DFT results

| Formula | Symmetry | System | Method | Remark | Result |
|---|---|---|---|---|---|
| CaC4O4 | I41/amd | holes | r2SCAN+SOC | - | 600 K Seebeck coefficient when doped to 1e+18 carriers per cubic centimeter 818 uV/K; 600 K Seebeck coefficient when doped to 1e+19 carriers per cubic centimeter 619 uV/K; 600 K Seebeck coefficient when doped to 1e+20 carriers per cubic centimeter 421 uV/K; 600 K Seebeck coefficient when doped to 1e+21 carriers per cubic centimeter 221 uV/K |
| BaAlH5 | Pna21, no. 33 | n-type carriers | r2SCAN+SOC | - | 600 K Seebeck coefficient when doped to 1e+18 carriers per cubic centimeter -727 uV/K; 600 K Seebeck coefficient when doped to 1e+19 carriers per cubic centimeter -529 uV/K; 600 K Seebeck coefficient when doped to 1e+20 carriers per cubic centimeter -332 uV/K; 600 K Seebeck coefficient when doped to 1e+21 carriers per cubic centimeter -145 uV/K |
| YSc3S6 | P21/m, no. 11 | holes in the valence band | HSE06+SOC | - | 600 K Seebeck coefficient when doped to 1e+18 carriers per cubic centimeter 553 uV/K; 600 K Seebeck coefficient when doped to 1e+19 carriers per cubic centimeter 356 uV/K; 600 K Seebeck coefficient when doped to 1e+20 carriers per cubic centimeter 168 uV/K; 600 K Seebeck coefficient when doped to 1e+21 carriers per cubic centimeter 28 uV/K |
| RbSn2Cl5 | I4/mcm, no. 140 | holes in the valence band | r2SCAN+SOC | - | 600 K Seebeck coefficient when doped to 1e+18 carriers per cubic centimeter 727 uV/K; 600 K Seebeck coefficient when doped to 1e+19 carriers per cubic centimeter 529 uV/K; 600 K Seebeck coefficient when doped to 1e+20 carriers per cubic centimeter 331 uV/K; 600 K Seebeck coefficient when doped to 1e+21 carriers per cubic centimeter 136 uV/K |
| K3AuSe2 | R-3c, no. 167 | holes in the valence band | HSE06+SOC | - | 600 K Seebeck coefficient when doped to 1e+18 carriers per cubic centimeter 770 uV/K; 600 K Seebeck coefficient when doped to 1e+19 carriers per cubic centimeter 571 uV/K; 600 K Seebeck coefficient when doped to 1e+20 carriers per cubic centimeter 373 uV/K; 600 K Seebeck coefficient when doped to 1e+21 carriers per cubic centimeter 173 uV/K |
| Ag2CdSiSe2S2 | Fmm2, no. 42 | n-type carriers | HSE06+SOC | - | 600 K Seebeck coefficient when doped to 1e+18 carriers per cubic centimeter -368 uV/K; 600 K Seebeck coefficient when doped to 1e+19 carriers per cubic centimeter -182 uV/K; 600 K Seebeck coefficient when doped to 1e+20 carriers per cubic centimeter -58 uV/K |
| Ca(OH)2 (calcium hydroxide) | C2/c, no. 15 | holes in the valence band | HSE06+SOC | - | 600 K Seebeck coefficient when doped to 1e+18 carriers per cubic centimeter 782 uV/K; 600 K Seebeck coefficient when doped to 1e+19 carriers per cubic centimeter 584 uV/K; 600 K Seebeck coefficient when doped to 1e+20 carriers per cubic centimeter 388 uV/K; 600 K Seebeck coefficient when doped to 1e+21 carriers per cubic centimeter 204 uV/K |
| As2Se2S | R-3m | holes | HSE06+SOC | - | 600 K Seebeck coefficient when doped to 1e+18 carriers per cubic centimeter 651 uV/K; 600 K Seebeck coefficient when doped to 1e+19 carriers per cubic centimeter 454 uV/K; 600 K Seebeck coefficient when doped to 1e+20 carriers per cubic centimeter 265 uV/K; 600 K Seebeck coefficient when doped to 1e+21 carriers per cubic centimeter 103 uV/K |
| orthorhombic dicalcium germanide | - | holes in the valence band | HSE06+SOC | - | 600 K Seebeck coefficient when doped to 1e+18 carriers per cubic centimeter 525 uV/K; 600 K Seebeck coefficient when doped to 1e+19 carriers per cubic centimeter 330 uV/K; 600 K Seebeck coefficient when doped to 1e+20 carriers per cubic centimeter 151 uV/K; 600 K Seebeck coefficient when doped to 1e+21 carriers per cubic centimeter 40 uV/K |
| Cs3As2Cl9 | P-3m1 | holes | r2SCAN+SOC | - | 600 K Seebeck coefficient when doped to 1e+18 carriers per cubic centimeter 609 uV/K; 600 K Seebeck coefficient when doped to 1e+19 carriers per cubic centimeter 412 uV/K; 600 K Seebeck coefficient when doped to 1e+20 carriers per cubic centimeter 218 uV/K; 600 K Seebeck coefficient when doped to 1e+21 carriers per cubic centimeter 58 uV/K |
| CaCuTeF | P4/nmm, no. 129 | holes in the valence band | HSE06+SOC | - | 600 K Seebeck coefficient when doped to 1e+18 carriers per cubic centimeter 595 uV/K; 600 K Seebeck coefficient when doped to 1e+19 carriers per cubic centimeter 398 uV/K; 600 K Seebeck coefficient when doped to 1e+20 carriers per cubic centimeter 218 uV/K; 600 K Seebeck coefficient when doped to 1e+21 carriers per cubic centimeter 99 uV/K |
| C8HCsN4O2 | P-1 | electrons | HSE06+SOC | The electrons are so heavy that they may hop rather than move in bands, which the calculation assumes | 600 K Seebeck coefficient when doped to 1e+18 carriers per cubic centimeter -769 uV/K; 600 K Seebeck coefficient when doped to 1e+19 carriers per cubic centimeter -570 uV/K; 600 K Seebeck coefficient when doped to 1e+20 carriers per cubic centimeter -372 uV/K; 600 K Seebeck coefficient when doped to 1e+21 carriers per cubic centimeter -173 uV/K |
| rhombohedral arsenic telluride | - | n-type carriers | HSE06+SOC | - | 600 K Seebeck coefficient when doped to 1e+18 carriers per cubic centimeter -264 uV/K; 600 K Seebeck coefficient when doped to 1e+19 carriers per cubic centimeter -317 uV/K; 600 K Seebeck coefficient when doped to 1e+20 carriers per cubic centimeter -167 uV/K; 600 K Seebeck coefficient when doped to 1e+21 carriers per cubic centimeter -84 uV/K |
| WO(P2O7) | C2/m, no. 12 | holes in the valence band | r2SCAN+SOC | The holes are so heavy that they may hop rather than move in bands, which the calculation assumes | 600 K Seebeck coefficient when doped to 1e+18 carriers per cubic centimeter 766 uV/K; 600 K Seebeck coefficient when doped to 1e+19 carriers per cubic centimeter 567 uV/K; 600 K Seebeck coefficient when doped to 1e+20 carriers per cubic centimeter 368 uV/K; 600 K Seebeck coefficient when doped to 1e+21 carriers per cubic centimeter 161 uV/K |
| Ba3MoO6 | P21/c, no. 14 | holes in the valence band | HSE06+SOC | The holes are so heavy that they may hop rather than move in bands, which the calculation assumes | 600 K Seebeck coefficient when doped to 1e+18 carriers per cubic centimeter 801 uV/K; 600 K Seebeck coefficient when doped to 1e+19 carriers per cubic centimeter 603 uV/K; 600 K Seebeck coefficient when doped to 1e+20 carriers per cubic centimeter 404 uV/K; 600 K Seebeck coefficient when doped to 1e+21 carriers per cubic centimeter 205 uV/K |
| CsCu2Cl3 | Cmcm, no. 63 | n-type carriers | r2SCAN+SOC | - | 600 K Seebeck coefficient when doped to 1e+18 carriers per cubic centimeter -471 uV/K; 600 K Seebeck coefficient when doped to 1e+19 carriers per cubic centimeter -276 uV/K; 600 K Seebeck coefficient when doped to 1e+20 carriers per cubic centimeter -109 uV/K |
| AgBiF4 | P4/mmm, no. 123 | holes in the valence band | r2SCAN+SOC | The holes are so heavy that they may hop rather than move in bands, which the calculation assumes | 600 K Seebeck coefficient when doped to 1e+18 carriers per cubic centimeter 873 uV/K; 600 K Seebeck coefficient when doped to 1e+19 carriers per cubic centimeter 674 uV/K; 600 K Seebeck coefficient when doped to 1e+20 carriers per cubic centimeter 476 uV/K; 600 K Seebeck coefficient when doped to 1e+21 carriers per cubic centimeter 278 uV/K |
| Sr3Ga2P4 | Pnnm, no. 58 | holes in the valence band | r2SCAN+SOC | The undoped crystal's own electrons and holes change the coefficient by 10 μV/K or more up to 10¹⁹ per cm³ at 900 K, and the second set's often at heavier doping and lower temperature too. Those values hang on the gap, and on giving electrons and holes the same relaxation time. r2SCAN usually makes a gap too narrow. HSE06 gives these bands a gap of 1.20 eV | 600 K Seebeck coefficient when doped to 1e+18 carriers per cubic centimeter 564 uV/K; 600 K Seebeck coefficient when doped to 1e+19 carriers per cubic centimeter 369 uV/K; 600 K Seebeck coefficient when doped to 1e+20 carriers per cubic centimeter 181 uV/K; 600 K Seebeck coefficient when doped to 1e+21 carriers per cubic centimeter 48 uV/K |
| WO3 (tungsten trioxide) | Pbcm, no. 57 | n-type carriers | HSE06+SOC | - | 600 K Seebeck coefficient when doped to 1e+18 carriers per cubic centimeter -574 uV/K; 600 K Seebeck coefficient when doped to 1e+19 carriers per cubic centimeter -378 uV/K; 600 K Seebeck coefficient when doped to 1e+20 carriers per cubic centimeter -197 uV/K; 600 K Seebeck coefficient when doped to 1e+21 carriers per cubic centimeter -63 uV/K |
| SrMgO2 | Pnma | electrons | HSE06+SOC | - | 600 K Seebeck coefficient when doped to 1e+18 carriers per cubic centimeter -457 uV/K; 600 K Seebeck coefficient when doped to 1e+19 carriers per cubic centimeter -263 uV/K; 600 K Seebeck coefficient when doped to 1e+20 carriers per cubic centimeter -100 uV/K |
| LaScO3 (lanthanum scandate) | R-3c, no. 167 | n-type carriers | r2SCAN+SOC | - | 600 K Seebeck coefficient when doped to 1e+18 carriers per cubic centimeter -791 uV/K; 600 K Seebeck coefficient when doped to 1e+19 carriers per cubic centimeter -593 uV/K; 600 K Seebeck coefficient when doped to 1e+20 carriers per cubic centimeter -396 uV/K; 600 K Seebeck coefficient when doped to 1e+21 carriers per cubic centimeter -203 uV/K |
| LaY7O12 | C2/c, no. 15 | holes in the valence band | r2SCAN+SOC | The holes are so heavy that they may hop rather than move in bands, which the calculation assumes | 600 K Seebeck coefficient when doped to 1e+18 carriers per cubic centimeter 806 uV/K; 600 K Seebeck coefficient when doped to 1e+19 carriers per cubic centimeter 608 uV/K; 600 K Seebeck coefficient when doped to 1e+20 carriers per cubic centimeter 410 uV/K; 600 K Seebeck coefficient when doped to 1e+21 carriers per cubic centimeter 210 uV/K |
| Ag2HgGeTe3S | Cm, no. 8 | holes in the valence band | HSE06+SOC | - | 600 K Seebeck coefficient when doped to 1e+18 carriers per cubic centimeter 512 uV/K; 600 K Seebeck coefficient when doped to 1e+19 carriers per cubic centimeter 326 uV/K; 600 K Seebeck coefficient when doped to 1e+20 carriers per cubic centimeter 181 uV/K; 600 K Seebeck coefficient when doped to 1e+21 carriers per cubic centimeter 86 uV/K |
| Cs2PtH6 | Fm-3m, no. 225 | n-type carriers | r2SCAN+SOC | - | 600 K Seebeck coefficient when doped to 1e+18 carriers per cubic centimeter -688 uV/K; 600 K Seebeck coefficient when doped to 1e+19 carriers per cubic centimeter -490 uV/K; 600 K Seebeck coefficient when doped to 1e+20 carriers per cubic centimeter -294 uV/K; 600 K Seebeck coefficient when doped to 1e+21 carriers per cubic centimeter -116 uV/K |